{"formula": "CH4 adsorbed on silanol-terminated α-cristobalite SiO2(101), 4.9 single (non-geminal) silanols per nm²", "case": "molecular adsorbate, areal density 0.61 nm⁻²", "xc": "RPBE-D3//r2SCAN+rVV10", "remark": "the same calculation in r2SCAN+rVV10 missed its lab check", "adsorption energy, defined as E(adsorbate/surface) − E(surface) − E(free adsorbate) [eV]": -0.15}